First-principles data

At the HSE06 level, the bismuth–vacancy complex (Bi_Si–v_Si) in silicon (Si) (most stable configuration of each charge state) (remark: the spin is unsure) shows a (0/1+) defect level above the top of the valence band of 0.19 eV, a shift per unit pressure of the (+1/0) defect level measured from the valence band edge, ET − EV of -4 meV/GPa and a pressure derivative of the (+1/0) level depth below the conduction-band minimum of -14 meV/GPa.